| crystal | space group | system | functional | calculated smallest direct gap [eV] |
|---|---|---|---|---|
| Zn6S5Se | P-4m2 | +1.5% uniaxial strain along [110] | r2SCAN meta-GGA | 2.497 |